{"formula": "CABB double perovskite", "xc": "r2SCAN+rVV10", "V/N [Å³/atom]": 35.5}
{"formula": "VReO6", "sg": "R3", "xc": "HSE06", "calculated Eg [eV]": 3.32}
{"formula": "cubic Na3AuO", "sg": "Pm-3m", "xc": "HSE06", "calculated lowest direct bandgap [eV]": 1.81}
{"formula": "tetragonal BaCu2S2", "sg": "I4/mmm", "xc": "r2SCAN+rVV10, without spin-orbit coupling", "electron effective mass m* [m₀]": 0.31}